Calculated properties

Formula, Symmetry, System, Method, Remark, Result
orthorhombic MgZnO₂, #26, "Ni_{Mg}, alloy with ordered site occupancies", HSE06, this method missed its lab check on levels, emission width at 300 K (electron capture at charge +1) 0.71 eV
GaN (gallium nitride), -, "F_{N}–Ge_{Ga} pair, spin magnetic moments of 1 and 0 μB in charge states +2 and +1, respectively", DD-r2SCAN + one-dimensional multiphonon theory with HSE06 coupling, "one charge is never the lowest (negative U); the pair isn't bound at some charges; from an extrapolated curve; such values missed their lab check badly, and real capture can be far faster", direct multiphonon capture cross-section at 300 K (electron capture at charge +2) 1.9e-15 cm²
amorphous La2O3, -, "reaction La-O + NH3 → La-NH2 + H-O of one molecule with one La-O bond, at one 2.34 Å bond picked as typical, with the attacked La bonded to 7 O, and the leaving O to 4 La at angles of 96°, 102° and 102° to the bond", r2SCAN+rVV10, this method missed its lab check on reaction energies; a learned potential made the glass; other bonds change too; the search is unsure in glasses with a metal; the attacked bond doesn't fully break, "free energy of reaction (each gas at 1 bar, 25 °C) 0.53 eV; free energy of reaction (each gas at 1 bar, 400 °C) 1.14 eV; free energy of reaction (each gas at 1 bar, 900 °C) 1.90 eV"
cubic scandium oxide, #206, "N_{O}–N_{O} pair, ground-state structure at each charge state q", DD-r2SCAN, not checked against measurements, transition level above valence band (+2/+1) 3.29 eV; pressure coefficient of the transition level's height above the valence band (+2/+1) -22 meV/GPa; pressure coefficient of the transition level's depth below the conduction band (+2/+1) 30 meV/GPa
bare TiN(100), -, "Ti atom (in Cl3Ti; bonded to 3 Cl, and to N and Ti of the surface) of the adsorbed product of the step TiCl4 → TiCl3* + Cl*, coverage 0.86 per nm²", r2SCAN ΔSCF on r2SCAN+rVV10 geometries, not checked against measurements; not fully relaxed in its magnetic state; the product may have lower forms; less sure for a transition metal in a compound, "initial-state part of the Ti 2p3/2 shift (relative to Ti bonded to 4 Cl in gaseous TiCl4, after adding the adsorbate-free surface's work function) -3.81 eV"
extra Sb atom in hydrogenated amorphous silicon carbide (SiC:H) with 42% H, -, "in the 0 charge state, mean over the most stable site of each cell", r²SCAN, this method missed its lab check; the glass is a bond-switching model, distance from Sb to its nearest atom 2.03 Å
iPr-dad adsorbed on Al-terminated NiAl(100), -, "iPr-dad: 1,4-diisopropyl-1,4-diazabutadiene", detailed balance with unit sticking on rev-vdW-DF2, this method missed its lab check on binding energies, log10 of the desorption rate constant in s⁻¹ (200 °C) -24.2; log10 of the desorption rate constant in s⁻¹ (300 °C) -16.5; log10 of the desorption rate constant in s⁻¹ (400 °C) -11.1
gaseous SnI2, -, name: tin diiodide, binary-encounter-Bethe (BEB) theory on Hartree-Fock orbitals with an ωB97M-V threshold, this method missed its lab check, peak total electron-impact ionization cross section 15.1 Å²